Task: estimate the DFT-r2SCAN result for a Zn atom (bonded to 4 O; 2.40 Å from the defect) at interstitial H (charge -1; as a hydroxyl; nearest metals Zn at 2.3 Å, Zn at 2.3 Å, Ga at 2.4 Å, Zn at 2.4 Å and Zn at 2.6 Å) in amorphous GaZnO_x (Ga/Zn = 1/5) (remark: not checked against measurements; a learned potential made the glass; it may ionize in a larger cell; metals trap two of the electrons, and in HSE06 such forms are almost never as stable as charge +1; without the cell's charged background, about 0.2 eV higher per unit of positive charge; with the core hole its sign may differ).
Answer: initial-state Zn 1s binding-energy shift (relative to its element's mean in the defect-free film) -0.05 eV and initial-state Zn 1s binding-energy shift (relative to the same atom without the defect) 0.06 eV